hybrid DFT (HSE06) run on ordered Ta0.5Nb0.5C (space group P-1, triclinic), neutral Vac_C (site 5 of 5), 32-atom host supercell finished: density of states within about 0.4 eV of the Fermi level = 0.294 states/eV per atom
BEEF-vdW run on RbKAg2Cl6 (space group P-1) finished: theoretical band gap = 0.00 eV
DFT (r2SCAN) run on NaFeF3 (space group Pnma), (100) surface, 8.5 Å film finished: ionization energy = 3.84 eV
DFT (r2SCAN) run on lithium vanadium fluoride LiVF6 (space group C2/m, monoclinic), neutral Va_F (site 1 of 2), 32-atom host supercell finished: mean outward shift of the defect site's first shell of neighbours = 0.345 Å, largest shift of a host atom = 0.350 Å
hybrid DFT (HSE06) run on ordered In0.5Al0.5Sb (space group P-4m2, tetragonal), (100)-oriented surface, d_slab = 20.2 Å finished: theoretical smallest direct gap = 1.348 eV
rVV10 run on V2PdS2Se4 (space group C2/m, monoclinic), 2D form, layer count 2 finished: work function = 5.45 eV
optB88-vdW run on Al3Au2RhZrHf2 (space group Amm2, orthorhombic), (010)-oriented surface, d_slab = 17.4 Å finished: work function = 3.97 eV
DFT (r2SCAN) run on lanthanum silver copper germanide La2AgCu4Ge3 (space group P-4m2, tetragonal) finished: lattice constant a = 4.310 Å, lattice constant c = 9.898 Å
OFR2 run on sanguite (potassium trichloridocuprate(II)) (space group P2_1/c, monoclinic) (remark: not the ground state) finished: net moment = 0.20 μB/atom
DFT-PBEsol run on intermetallic ScPdAuAg (space group I-4m2, tetragonal), (100)-oriented surface, d_slab = 8.0 Å finished: surface energy = 1.62 J/m2
rVV10 run on B4Te3SeS4 (space group P1, triclinic) finished: volume = 25.1 Å³/atom
DFT-PBEsol run on intermetallic Ta3NbNi16Al4 (space group P-43m, cubic) finished: volume = 12.0 Å³/atom